Simulation summary

* In3NPAs [P3m1], (11-20) surface, 6.0 Å film: r²SCAN computed smallest direct gap 0.872 eV
* TaNb2V3N6 [P31m]: vdW-DF-cx (remark: doubtful: it includes the strain energy of another functional's geometry) energy of formation -0.95 eV per atom